phonons alone in r²SCAN, at 300 K run on hexagonal Th3Be2Ge3H (P-62m) finished: r2SCAN electron mean free path at room temperature = 5.3 nm
r²SCAN, from the optical spectrum run on tetragonal KTa2Nb2O6 (P4/mmm) finished: plasma frequency ωp of the free electrons = 3.42 eV
Boltzmann equation in PET-MAD, on a structure that the potential relaxed and DFT didn't run on Ca4HgO5 (R-3m), temperature: 300 finished: relative weight of the Wigner coherence term in κ_lat at room temperature (BTE with an ML interatomic potential) = 5 %, τ_4ph⁻¹/τ_tot⁻¹ for heat-carrying phonons at room temperature (machine-learned potential, Boltzmann equation) = 7 %, thermal-conductivity-weighted median phonon mean free path at room temperature from the BTE with a machine-learning interatomic potential = 17.6 nm
PBE run on trigonal Y4ZrGe3 (P-31m) finished: net magnetization = 0.00 μB/atom
r2SCAN run on hexagonal Ba5Zn2Ga3Pb (P-6m2) finished: atomic volume = 31.9 Å3/atom
r2SCAN run on hexagonal TlNbTe2 (P-6m2), wavelength: 633, thickness: 10 finished: lowest principal plasma energy = 2.30 eV, spectral width of the transparent region above the lowest plasmon frequency = 0.00 eV, R at 633 nm = 36 %, plasmonic quality factor −ε1/ε2 at 633 nm = 0.00, color coordinate L* = 66, a* value = -3
r²SCAN+rVV10 run on monoclinic NbS2Cl2 (C2/c) finished: sliding energy barrier = 2.76 meV Å⁻², sliding barrier ΔE_slide (larger value if there are two inequivalent gaps) = 2.76 meV Å⁻²
r²SCAN+rVV10, from the optical spectrum run on trigonal Ca2Tl2N (P-3m1), wavelength: 633, thickness: 10 finished: plasma frequency ωp of the free electrons = 3.53 eV
r2SCAN run on tetragonal ScNiC2 (P4/nmm) finished: net magnetization = 0.00 μB/atom
DD-r²SCANH run on trigonal CaBe2P2 (P-3m1) finished: bandgap difference (lowest direct − fundamental, DD-r2SCANH) = 0.78 eV
HSE06 run on BaMg2BiSb (Cmcm) finished: calculated minimum direct band gap = 0.98 eV
rev-vdW-DF2 run on HgO (C2/c) finished: volumetric mass density = 10.58 g/cm^3, E_compound − E_competing phases = -360 meV atom⁻¹ [observed: HgO (montroydite, Pnma): density = 11.211 g/cm³ (298 K, X-ray cell volume)]